With r2SCAN+rVV10, we obtain for HfO$_{2}$ in the orthorhombic Pbcn structure with 6.25% Gd on the cation sublattice and 1.56% charge-compensating vacancies on the O sublattice (ε$_{xx}$ = ε$_{yy}$ = -2% referred to the polar phase's (001) plane, this phase's own lowest-energy orientation, one SQS realization, Hf$_{30}$Gd$_{2}$O$_{63}$) a mean Bader charge of Gd of 2.21 e, a mean Bader charge of Hf of 2.73 e and a mean Bader charge of O of -1.37 e.